Computed values

[r2SCAN meta-GGA] tetragonal MgScCa2O in No. 123: energy of formation = -1.23 eV per atom
[r²SCAN+U] CuCoIrO6 in P-1: energy of formation = -0.77 eV per atom
[r²SCAN+U] monoclinic Co3NiCs2F12 in No. 12: energy of formation = -2.48 eV per atom
[r²SCAN+U] triclinic Fe2RaF7 in No. 2: energy of formation = -3.09 eV per atom
[r2SCAN meta-GGA] TiNiRhSn in I-4m2: energy of formation = -0.56 eV per atom
[r2SCAN meta-GGA] triclinic Pt5IrRh4 in No. 2: energy of formation = -0.01 eV per atom
[r²SCAN+rVV10] orthorhombic K4H3Cl in No. 65: energy of formation = -0.79 eV per atom
[r2SCAN meta-GGA] monoclinic ZnNi2Mg3La2 in No. 8: energy of formation = -0.25 eV per atom
[r2SCAN meta-GGA] orthorhombic MgTl2KF5 in No. 71: energy of formation = -2.77 eV per atom
[r2SCAN meta-GGA] tetragonal Ir4NiTi5 in No. 123: energy of formation = -0.81 eV per atom
[r²SCAN+rVV10] monoclinic C10H12Br2O4 in No. 14: energy of formation = -0.31 eV per atom
[r²SCAN+U+rVV10] Cr(NH3)3Br3 in P-1: energy of formation = -0.67 eV per atom
[r2SCAN meta-GGA] rhombohedral Al3SrGe3 in No. 148: energy of formation = -0.27 eV per atom
[r²SCAN+rVV10] monoclinic SnPdTe3 in No. 12: energy of formation = -0.20 eV per atom
[r²SCAN+rVV10] rhombohedral InLaTe2 in No. 166: energy of formation = -1.22 eV per atom
[r²SCAN+rVV10] CsKMg2As2 in P4mm: energy of formation = -0.84 eV per atom